We ran transition-state theory on r2SCAN+rVV10 on the reaction HfCl4 → HfCl3* + Cl* at a full inhibitor layer of N,N-dimethylaniline (bound by PhNMe2 → C8H10N* + ½ H2; 1.9 per nm²) on Ru (0001), bare (1.57 nm² surface unit cell, gas-phase pressure of 10 Pa) (remark: not checked against measurements; from a constrained structure, not a true saddle; the inhibitors move aside, over an unknown barrier; the top may be a constrained point on the way into the layer; with estimated vibrations) and found that its log10(A / s⁻¹) for the reaction from the adsorbed state at 250 °C is 12.4. We ran r2SCAN+rVV10 on the reaction Si-H* + Hf(NMe2)4 → Si-NMe2* + HfH(NMe2)3 (Hf(NMe2)4 = tetrakis(dimethylamido)hafnium) on β-Si3N4(0001) slab with coverages of 6.0 nm⁻² for Si-H and 6.0 nm⁻² for NH (lateral cell area: 1.50 nm²) and found that its dTS(Si–N) of the bond formed in the reaction is 1.91 Å, its dTS(Hf–H) of the bond formed in the reaction is 2.02 Å, its Si–H separation at the saddle point for the bond that breaks is 2.27 Å and its lower bound on the imaginary frequency of the transition state is 181 cm⁻¹.